Calculated properties

| Formula | Space group | Functional | Absorption of a small sphere in water (400 to 700 nm) [μm²/μm³] | Absorption of a small sphere in water (700 to 1350 nm) [μm²/μm³] |
|---|---|---|---|---|
| ordered Sr0.5Ca0.5Rh2 | F-43m | DFT-r2SCAN | 20 | 2.9 |
| MgAgAu4Al2 | R-3m | DFT-r2SCAN | 12 | 3.2 |
| TbIr3B2 | P6/mmm | DFT-r2SCAN | 14 | 4.8 |
| Nb2Ni3Zn | Fmmm | DFT-r2SCAN | 9.4 | 4.4 |
| BaAu2Zn | R-3m | DFT-r2SCAN | 30 | 5.6 |
| Ca2NiPd3Sn4 | P-4m2 | DFT-r2SCAN | 34 | 4.6 |
| Pr2WC2 | P42/mnm | DFT-r2SCAN | 16 | 5.9 |
| Rh5In2As | Pbam | DFT-r2SCAN | 16 | 3.6 |
| Cs2SrNpO6 | Fm-3m | DFT-r2SCAN | 7.4 | 0.71 |
| LaMgIr4 | F-43m | DFT-r2SCAN | 14 | 3.0 |
| Ca2LaSi4 | Immm | DFT-r2SCAN | 14 | 9.1 |
| Sr2CdZn4Sn3 | P-4m2 | DFT-r2SCAN | 11 | 6.3 |
| Ba2Pd3PtAs4 | P-4m2 | DFT-r2SCAN | 26 | 7.0 |
| SmMn7O12 | Im-3 | r²SCAN+U | 11 | 24 |
| Zr2Ni2Zn | P4/mbm | DFT-r2SCAN | 13 | 5.0 |
| Ta5RhIr4 | P4/mmm | DFT-r2SCAN | 8.8 | 8.2 |
| MgAu2Al3 | Pmc21 | DFT-r2SCAN | 12 | 4.0 |
| Ba2PtO4 | I4/mmm | DFT-r2SCAN | 14 | 15 |
| Ca2Ni3Si2 | C2/m | DFT-r2SCAN | 22 | 6.7 |
| Zr9Pd11 | I4/m | DFT-r2SCAN | 17 | 6.0 |
| CaLaMg4Pt2 | Amm2 | DFT-r2SCAN | 24 | 5.6 |
| Pt3IrTe8 | C2/m | r²SCAN+rVV10 | 14 | 3.9 |
| Sc8Ge3PS4 | R-3m | DFT-r2SCAN | 17 | 6.2 |
| Ca3Au2Sn2 | C2/m | DFT-r2SCAN | 20 | 8.2 |
| MgWRh6 | P4/mmm | DFT-r2SCAN | 7.5 | 2.7 |
| Ni12SnB5 | Immm | DFT-r2SCAN | 20 | 4.8 |
| La3YNi4 | Pmm2 | DFT-r2SCAN | 16 | 5.4 |
| AgInSn | Cm | DFT-r2SCAN | 9.2 | 2.5 |
| Zr3RhPt2In2Al | Amm2 | DFT-r2SCAN | 11 | 4.3 |
| Ca2Pt2GaGe3 | Cm | DFT-r2SCAN | 17 | 7.9 |
| MgIn5Ga | P4/mmm | DFT-r2SCAN | 4.8 | 1.4 |
| K2SrInAs2 | Pmc21 | r²SCAN+rVV10 | 9.5 | 4.2 |